Formula	Space group	Case	Theory	Result	expt.
Fe2Si	P-3m1	+1% biaxial strain in the (0001) plane, other dimensions held	HSE06	mean density of states in a window of roughly ±0.2 eV centred on E_F 0.361 states/eV per atom; spin polarisation near the Fermi level -29.31 %; largest on-site spin moment 2.990 μB	-
Pt2GeSi2	P63/mmc	on the lattice of Pt2SnSi2	r2SCAN+SOC	mean density of states in a window of roughly ±0.2 eV centred on E_F 0.332 states/eV per atom	-
PbTe	Pm-3m, no. 221	at a pressure of 3 GPa	PBEsol	mean density of states in a window of roughly ±0.2 eV centred on E_F 0.633 states/eV per atom; average Fermi velocity 7.312 10⁵ m/s	-
Fr2AgCl6	Fm-3m, no. 225	at a pressure of 4.5 GPa	MGGAC	mean density of states in a window of roughly ±0.2 eV centred on E_F 0.371 states/eV per atom	-
CaMgGa2Al	I-4m2, no. 119	-	WC	mean density of states in a window of roughly ±0.2 eV centred on E_F 0.251 states/eV per atom	-
FeB2	P6/mmm, no. 191	lattice parameters set to AlB2 values	vdW-DF2	mean density of states in a window of roughly ±0.2 eV centred on E_F 0.732 states/eV per atom; average Fermi velocity 2.843 10⁵ m/s; spin polarisation near the Fermi level -3.76 %; largest on-site spin moment 2.594 μB	-
HfRh5	Cmmm, no. 65	(100) in-plane biaxial strain of +3%, no out-of-plane cell relaxation	MS-PBEl	mean density of states in a window of roughly ±0.2 eV centred on E_F 1.109 states/eV per atom	-
CrB2	R-3m, no. 166	(10-10) in-plane biaxial strain of +1.2%	HSE06	mean density of states in a window of roughly ±0.2 eV centred on E_F 0.209 states/eV per atom	-
B2 WMo	Pm-3m	-	optB88-vdW	mean density of states in a window of roughly ±0.2 eV centred on E_F 0.508 states/eV per atom; average Fermi velocity 6.365 10⁵ m/s	-
Ca2Ag2GaSn3	Cm, no. 8	at a pressure of 0.5 GPa	SOGGA	mean density of states in a window of roughly ±0.2 eV centred on E_F 0.376 states/eV per atom	-
Cu2SnS3	Immm, no. 71	-	PBEsol	mean density of states in a window of roughly ±0.2 eV centred on E_F 0.510 states/eV per atom; shear modulus (VRH average) 38.19 GPa; E_VRH 101.5 GPa; Poisson's ratio from the Hill-averaged bulk and shear moduli 0.328; longitudinal sound speed in the polycrystalline material 5.082 km/s; polycrystalline shear wave velocity 2.570 km/s	Cu2SnS3 (phase not stated): longitudinal speed of sound 4.95 km/s (298 K, ultrasonic)
Nb3Pt2	I4/mmm	-	r²SCAN	mean density of states in a window of roughly ±0.2 eV centred on E_F 0.735 states/eV per atom	-